Pb2WTiO6 [C2/m] by PET-OMat-S (machine-learned potential) (remark: without LO-TO splitting) => maximum zone-center phonon frequency (no LO-TO splitting) 722 cm-1
trigonal As3 Ga8 P4 Sb1 [P3m1], +2% strain along the [11$\bar{2}$0] axis, no transverse cell relaxation by HSE06 hybrid DFT => calculated band gap 0.2 eV
MgHg2Zn3Te6 [Pmm2], at 2 GPa by HSE06 hybrid DFT => lattice constant a 4.408 Å, b lattice parameter 4.415 Å, unit-cell edge length c 18.81 Å, ρ 6.293 g/cm^3, average nearest-neighbor distance ⟨d$_{NN}$⟩ 2.682 Å
TaNbC2 [P2/m], P2/m order by PET-MAD-S 1.6 (machine-learned potential) => B$_{0}$ 233 GPa
PbHfO3 [Ima2], +4.5% shear strain between [001] and [010] by r2SCAN meta-GGA => m$_{h}$* (harmonic average over directions) 1.334 m_e, E$_{strain}$ 4.388 meV/atom, shearing stress (τ) 2.061 GPa
trigonal C8 Si3 Ti1 W4 [P3m1] by HSE06 hybrid DFT => mean density of states in a window of roughly ±0.4 eV centred on E$_{F}$ 0.312 states/eV per atom
cubic Pu1 Si3 [Pm$\bar{3}$m] by MACE-MPA-0 (machine-learned potential) (remark: not the ground state) => formation energy per atom -0.4 eV/atom
rhombohedral Pb4 Se5 Sn1 [R$\bar{3}$m], uniaxial strain ε = +1.2% along [1$\bar{1}$00] by r2SCAN meta-GGA => E$_{strain}$ 0.748 meV/atom, stress along the uniaxial loading direction (positive for tension) 0.710 GPa
tetragonal Ba1 Sb2 Zn1 [P4/nmm] by r2SCAN+SOC => volume per atom 30 Å³/atom
monoclinic S5 Tl2 [C2/m] by r2SCAN meta-GGA => ρ 5.461 g/cm^3, average nearest-neighbor distance ⟨d$_{NN}$⟩ 2.419 Å, lattice constant a 10.33 Å, b lattice parameter 8.159 Å, unit-cell edge length c 4.533 Å, β angle of the conventional unit cell 115.0 deg [expt.: S5 Tl2 (orthorhombic, P212121): density = 5.19 g/cm³]
L12 TiPd3 [Pm-3m] by HSE06 hybrid DFT => mean density of states in a window of roughly ±0.2 eV centred on E$_{F}$ 0.239 states/eV per atom, mean Fermi velocity ⟨v$_{F}$⟩ 4.613 10⁵ m/s
Cu2CdGeS2Te2 [Fmm2], +1.5% uniaxial strain along [001] by DFT (PBEsol) => E$_{strain}$ 0.646 meV/atom, stress along the uniaxial loading direction (positive for tension) 0.624 GPa